DFT results

PBE, for the best-conducting or the mean polarisation predicts that MgNbPt in F-43m (wavelength: 633, thickness: 10) has a lowest plasmon energy ħω_p (highest-conductivity or averaged polarization) of 13.76 eV.

DFT-r2SCAN gives SrLaOs2N4 in P4/mmm a heat of formation of -0.72 eV/atom.

DFT-HSE06 predicts that Ac2ScAlO6 in Fm-3m has a theoretical bandgap energy of 5.30 eV.

DFT-r2SCAN gives Li2Br3O2(ClO2) in P1 a high-frequency dielectric constant of 3.26.

DFT-HSE06 gives TlAsS4 in Pnc2 a theoretical bandgap energy of 1.05 eV.

r²SCAN, for the best-conducting or the mean polarisation predicts that half-Heusler TiPdSb (remark: above a zero of ε1 at 0.84 eV that is too damped to count) has a lowest plasmon energy ħω_p (highest-conductivity or averaged polarization) of 14.63 eV.

r²SCAN+rVV10 gives Ba2Al2GeSi in Imm2 a heat of formation of -0.53 eV/atom.

r²SCAN+rVV10 predicts that HoSbTe in P4/nmm has a ρ of 8.32 g/cm3, a decomposition energy (negative if stable) of -50 meV atom⁻¹ and a N(EF) of 0.20 per eV per atom.

r²SCAN+rVV10 gives monoclinic lead orthophosphate in C2/c a ρ of 7.56 g/cm3, a decomposition energy (negative if stable) of -21 meV atom⁻¹ and a cohesion energy of 5.13 eV/atom. As measured, Pb3(PO4)2 (C2/c) has a density of 7.45 g/cm³.

DFT-r2SCAN gives BaIrGe3 in I4mm an average volume per atom of 21.3 Å3/atom.

DFT-r2SCAN predicts that BaAlSi3 in I4mm has an average volume per atom of 21.5 Å3/atom.

r²SCAN+rVV10 gives CsPd2Bi2 in I4/mmm a ρ of 8.41 g/cm3, a cohesion energy of 3.28 eV/atom and a N(EF) of 0.569 per eV per atom.

DFT-HSE06 gives Cu3AuB4Se8 in P-4 a theoretical band gap with SOC of 2.41 eV.

DFT-r2SCAN gives Hf2TiPb in I4/mmm a maximum local magnetic moment of 1.04 μ_B, a net magnetization of 0.00 T, a magnitude of the spin polarisation of the Fermi-level density of states of 0.0 % and a ferromagnetic stabilization energy relative to the lowest competing magnetic order of -32 meV per magnetic atom.

DFT-r2SCAN gives Ba4Pd3P5 in R3 a current spin polarization P (majority minus minority) of 0.0 %, a smallest unscreened plasma frequency for any polarisation direction of 1.26 eV, a largest principal plasma frequency of 1.62 eV, a resistivity × mean free path (ρλ) of 40.7 10⁻¹⁶ Ω m², a resistivity–mean free path product along the most favorable axis of 37.4 10⁻¹⁶ Ω m² and a ρλ along the worst axis of 49.3 10⁻¹⁶ Ω m².

DFT-r2SCAN gives LiMn2P2 in P-4m2 a maximum local magnetic moment of 3.93 μ_B, a net magnetization of 0.00 T, a magnitude of the spin polarisation of the Fermi-level density of states of 0.0 % and a ferromagnetic stabilization energy relative to the lowest competing magnetic order of -43.8 meV per magnetic atom.

r²SCAN+rVV10 gives MgTeO4 in P2/c a magnetic moment per atom of 0.00 μB per atom.

DFT-r2SCAN gives RbAs in P2_1/c a ρ of 3.86 g/cm3, a decomposition energy (negative if stable) of -16 meV atom⁻¹ and a cohesion energy of 2.38 eV/atom.

r²SCAN+rVV10, from the Fermi surface predicts that Ni4Bi13I6 in Immm has a mean intraband plasma frequency of 2.38 eV.

r²SCAN+rVV10 gives ordered Na0.5Li0.5SrH3 in Fm-3m a maximum phonon frequency ω_max at the Gamma point (no NAC) of 1338 1/cm.

DFT-r2SCAN predicts that boron arsenate (BAsO4) in P2/c has a heat of formation of -1.79 eV/atom.

an independent-particle absorption spectrum (r²SCAN, shifted to HSE06's gap) predicts that RbNbB2O6 in Pmn2_1 has a birefringence value (Δn) at λ = 589 nm of 0.031, a real part of the complex refractive index at 589 nm of 1.79 and a theoretical optical absorption edge minus bandgap of 0.64 eV. In experiments on RbNbB2O6 (phase not stated), the refractive index is 1.777 (at 589 nm, middle principal value).

optB86b-vdW gives ordered In0.5Ga0.5Br in Pmma a ρ of 4.84 g/cm3 and a decomposition energy (negative if stable) of 4 meV atom⁻¹.

r²SCAN, harmonic predicts that LaCdSn2 in P4/mmm (element: Cd) has a frequency of the lowest-lying optic mode at the Brillouin-zone centre (r²SCAN, imaginary taken as negative) of 57 1/cm, a r2SCAN maximum zone-center phonon frequency without the nonanalytic correction of 153 1/cm, a lowest r2SCAN vibrational frequency among modes that double the unit cell (negative for an imaginary mode) of -21 1/cm, a largest imaginary phonon frequency (r2SCAN, given as negative, 0 if none) of -21 1/cm and a highest phonon frequency calculated with r2SCAN of 158 1/cm.

DFT-r2SCAN predicts that Y4RuGa in P2_1/m has a ρ of 5.81 g/cm3, a decomposition energy (negative if stable) of 75 meV atom⁻¹, a cohesion energy of 4.65 eV/atom and a N(EF) of 0.69 per eV per atom.

DFT-r2SCAN gives NiAuSn2 in P63/mmc a ρ of 10.31 g/cm3, a decomposition energy (negative if stable) of 26 meV atom⁻¹, a cohesion energy of 3.82 eV/atom and a N(EF) of 0.36 per eV per atom.

strained cells' stresses (r²SCAN+rVV10) gives NaLuSe2 in R-3m a P-wave modulus M as provided to AMSET of 89 GPa.

r²SCAN+rVV10 with independent particles and HSE06's gap, at 589 nm gives Si10N13 in P-6 an optical birefringence at λ = 589 nm (provided ħω is below the direct bandgap) of 0.009 and a refractive index at 589 nm (for photon energies below the direct gap) of 2.04.

DFT-r2SCAN gives gallia (Ga2O3) in Pbcn a magnetic moment per atom of 0.00 μB per atom.

DFT-r2SCAN predicts that Ti3AlO in Pm-3m (NSP calculation) has a ρ of 4.48 g/cm3, a cohesion energy of 5.40 eV/atom and a N(EF) of 1.269 per eV per atom.

DFT-PBEsol predicts that δ′-dititanium nitride in I4_1/amd has a ρ of 4.93 g/cm3 and a N(EF) of 0.40 per eV per atom. Experiment gives Ti2N (P42/mnm) a density of 4.913 g/cm³ (X-ray density).

DFT-HSE06 predicts that AgPb2InS4 in C2/m has a theoretical direct band gap of 1.71 eV.